Simulation summary

| formula | case | functional | remark | maximal displacement magnitude among host atoms [Å] | lattice distortion energy of the host [eV] |
|---|---|---|---|---|---|
| S in a subsurface interstitial site below the Si-terminated (10-11) face of MoSi2 in its hexagonal form | energetically most favourable site up to 2.15 Å into the slab, at 1.4 S atoms per square nanometre | rev-vdW-DF2 | a host atom moved far off its site; metastable, as a structure with a displaced host atom lies over 1 eV lower | 1.30 | 4.03 |